chalcopyrite CdSiSb2 was studied in r²SCAN, where its ΔH_f equals 0.0 eV per atom.
A (1 2 0)-oriented surface of orthorhombic Ba2MoO5 (barium molybdenum oxide) (P2_12_12_1) was studied in r²SCAN, where its surface energy σ equals 0.6 J m⁻².
Within GGA-PBEsol, SiO2 (Cc) is found to have a net spin moment of 0.0 μB/atom.
trigonal Bi3ZnGe3As5O24 (P3) was studied in HSE, where its net spin moment equals 0.0 μB/atom.
Within r²SCAN, the (100) surface of MgCl2 (Fd-3m) is found to have an E_vac − E_VBM of 7.5 eV.
monoclinic Cs2SnTe3 (cesium tin telluride) (P2_1/c) (temperature: 300) was studied in Boltzmann equation in PET-MAD, on a structure that the potential relaxed and DFT didn't, where its average fractional linewidth Γ/ω at T = 300 K from the phonon BTE with an ML potential equals 8.27 %.
rhombohedral Tb2CoGeO6 (R-3) was studied in r²SCAN+rVV10, where its ΔH_f equals -2.8 eV per atom.
WRh2 (Cmcm) was studied in r²SCAN, where its K_0 equals 311 GPa.
Within r²SCAN+rVV10, monoclinic CaAlGeN3 (Cc) is found to have a net spin moment of 0.0 μB/atom.
Within r²SCAN, rock-salt MgC is found to have a calculated band gap E_g of 0.0 eV.
rhombohedral CsGeCl3 (R3m) (wavelength: 430, thickness: 500, diameter: 20, bias: 1.2, gap: HSE06, bands: semilocal) was studied in AMSET (on r²SCAN's bands), where its electron drift mobility in the photodiode equals 15.2 cm² V⁻¹ s⁻¹ and its hole drift mobility in the photodiode equals 35.7 cm² V⁻¹ s⁻¹.
Within r²SCAN, the (120) surface of SmScO3 (Pnma) is found to have a surface energy σ of 1.6 J m⁻².
Within r²SCAN+U, trigonal Ni15Ti4O24 (nickel titanium oxide) (P-3m1) is found to have a maximum local magnetic moment of 1.69 Bohr magnetons, a magnetisation μ_0M of 0.43 T and an energy by which FM order is favored over the best competing order of -45 meV per magnetic atom.
Within r²SCAN, tetragonal Mn4Al3Si5 (manganese aluminum silicide) (P4mm) is found to have a decomposition energy (negative if stable) of 31 meV/atom, an E_coh per atom of 4.19 eV per atom and a DOS(E_F) of 0.15 per eV per atom.
cubic BeCl2 (beryllium chloride) (Pa-3) (element: Be, hole: whole) was studied in r²SCAN, with a whole hole, where its Be K-edge energy at the first inflection point (full core hole) equals 117.6 eV, its energy of the first absorption maximum at the beryllium K edge in the full-core-hole (FCH) approximation equals 118.0 eV, its full-core-hole (FCH) Be 1s photoabsorption cross section at the lowest-energy peak equals 28.360 Mb and its energy of the strongest Be K-edge peak (full core hole) equals 118.0 eV.
trigonal WMo2O6 (tungsten molybdenum oxide) (P-31m) (temperature: 300) was studied in r²SCAN+U, where its four-phonon scattering fraction for heat-carrying modes at 300 K from the Boltzmann transport equation with r2SCAN+U equals 2.1 % and its thermal-conductivity-weighted median phonon mean free path Λ_50 at 300 K (Boltzmann transport, r2SCAN with Hubbard U) equals 111.0 nm.